{"formula": "SnGe", "sg": "P63mc", "case": "(11-20) surface, 6.5 Å film, hydrogen-capped", "xc": "DFT-PBEsol", "electron affinity [eV]": 3.25}
{"formula": "ordered Sn₀.₅Ge₀.₅O₂", "sg": "I4̄m2", "case": "(100) surface, 7.8 Å thick film", "xc": "HSE06@PBE", "electron affinity [eV]": 4.83}
{"formula": "BaPbSn2F8", "sg": "C2/m", "case": "sheet, 1 layer", "xc": "HSE06@PBE", "electron affinity [eV]": 1.42}
{"formula": "ordered W₀.₅Mo₀.₅Se₂", "sg": "Pmma", "case": "two-dimensional structure, 3L", "xc": "PBE+D3(BJ)", "electron affinity [eV]": 3.97}
{"formula": "beryllium chloride", "sg": "P3̄m1", "case": "two-dimensional structure, 3L", "xc": "r2SCAN+D4", "electron affinity [eV]": 1.47}
{"formula": "PtSSe", "case": "two-dimensional structure", "xc": "HSE06@PBE", "remark": "doubtful", "electron affinity [eV]": 3.97}
{"formula": "lanthanum lutetium oxide", "sg": "P3m1", "case": "(112̄0) surface, 5.6 Å thick film", "xc": "DFT-HSE06", "electron affinity [eV]": 1.30}
{"formula": "ordered In₀.₄Ga₀.₆P", "sg": "R3m", "case": "(112̄0) surface, 5.9 Å thick film", "xc": "DFT (LDA)", "electron affinity [eV]": 5.02}
{"formula": "corundum-type In2O3", "sg": "R-3c", "case": "(0001) surface, 7.3 Å film", "expt.": "In2O3 (Ia-3): electron affinity = 4.5 eV", "xc": "PBEsol+D3(BJ)", "electron affinity [eV]": 5.11}
{"formula": "ordered Ga₀.₂₅Al₀.₇₅As₀.₂₅Sb₀.₇₅", "sg": "R3m", "case": "(112̄0) surface, 8.6 Å thick film", "xc": "r2SCAN+rVV10", "electron affinity [eV]": 4.09}
{"formula": "monoclinic KO₃Cl", "case": "(010) surface, 8.4 Å thick film", "xc": "DFT-PBEsol", "electron affinity [eV]": 1.57}
{"formula": "chalcopyrite zinc silicon phosphide", "sg": "I4̄2d", "case": "(110) surface, 9.5 Å thick film", "xc": "DFT (LDA)", "electron affinity [eV]": 4.78}
{"formula": "K3P", "sg": "P63/mmc", "case": "(0001) surface, 20.3 Å film", "xc": "DFT-PBEsol", "electron affinity [eV]": 1.88}
{"formula": "cadmium chloride", "sg": "R3̄m", "case": "two-dimensional structure, 1 layer thick", "xc": "HSE06@PBE", "electron affinity [eV]": 3.72}
{"formula": "galena (lead sulfide)", "sg": "Fm3̄m", "case": "(110) surface, 18.8 Å thick film", "expt.": "PbS (Fm-3m): electron affinity = 4.6 eV (300 K)", "xc": "DFT-PBEsol", "electron affinity [eV]": 4.22}
{"formula": "KAlMo2O8", "sg": "P-3m1", "case": "(10-10) surface, 9.7 Å film", "xc": "HSE06@PBE", "electron affinity [eV]": 5.42}
{"formula": "ordered W₀.₅Mo₀.₅S₁.₂₅Se₀.₇₅", "case": "two-dimensional structure", "xc": "HSEsol", "remark": "doubtful", "electron affinity [eV]": 3.70}
{"formula": "magnesium silicon phosphide", "sg": "Pna2₁", "case": "(010) surface, 12.1 Å thick film", "xc": "DFT-PBEsol", "electron affinity [eV]": 3.99}
{"formula": "NbSiC₂", "sg": "P6₃mc", "case": "(101̄0) surface, 5.5 Å thick film", "xc": "r2SCAN+rVV10", "electron affinity [eV]": 4.87}
{"formula": "lithium hexafluorohafnate", "sg": "P3̄1m", "case": "(101̄0) surface, 17.2 Å thick film", "xc": "DFT-r2SCAN", "electron affinity [eV]": 0.93}
{"formula": "ScSbSe₂Te", "sg": "R3m", "case": "two-dimensional structure, 1 layer thick", "xc": "DFT-PBE", "remark": "doubtful", "electron affinity [eV]": 4.12}
{"formula": "monoclinic chromium(III) chloride", "case": "two-dimensional structure, 1 layer thick", "xc": "vdW-DF", "electron affinity [eV]": 5.17}
{"formula": "cesium chloride", "case": "film, in (001) orientation,, ca. 14 Å thick, outermost cesium exchanged for thallium", "xc": "DFT-HSE06", "electron affinity [eV]": 2.31}
{"formula": "BiSbTe₃", "sg": "P2₁/m", "case": "two-dimensional structure, 1 layer thick", "xc": "PBE+D3(BJ)", "electron affinity [eV]": 4.24}
{"formula": "ordered In₀.₅Ga₀.₅P₀.₅As₀.₅", "sg": "R3m", "case": "(112̄0) surface, 4.1 Å thick film", "xc": "HSE06@PBE", "electron affinity [eV]": 3.34}
{"formula": "In₂GaAs₃", "sg": "P3m1", "case": "(112̄0) surface, 6.3 Å thick film", "xc": "PBE+D3", "electron affinity [eV]": 4.47}
{"formula": "cubic cadmium selenide", "sg": "F4̄3m", "case": "(110) surface, 4.4 Å thick film", "expt.": "CdSe (wurtzite, P63mc): electron affinity = 4.95 eV (300 K)", "xc": "DFT-r2SCAN", "electron affinity [eV]": 3.71}
{"formula": "Pb5S3SeTe", "sg": "R3m", "case": "(11-20) surface, 6.4 Å film", "xc": "DFT-PBEsol", "electron affinity [eV]": 3.99}
{"formula": "BiInSe2Te", "sg": "R3m", "case": "sheet, 1 layer", "xc": "optB88-vdW", "remark": "doubtful", "electron affinity [eV]": 5.09}
{"formula": "2H-tin disulfide", "case": "two-dimensional structure, 2L", "expt.": "SnS2 (P-3m1): electron affinity = 4.16 eV (single crystal, 300 K, slight surface contamination, possible band bending, XPS and IPES)", "xc": "PBE+D3", "electron affinity [eV]": 5.26}
{"formula": "PbSiGe₂", "sg": "Cm", "case": "(010) surface, 4.2 Å thick film", "xc": "DFT-PBE", "electron affinity [eV]": 4.23}
{"formula": "silicon carbide", "sg": "P6̄m2", "case": "(112̄0) surface, 6.2 Å thick film", "expt.": "SiC (phase not stated): electron affinity = 4 eV", "xc": "DFT-PBEsol", "electron affinity [eV]": 4.42}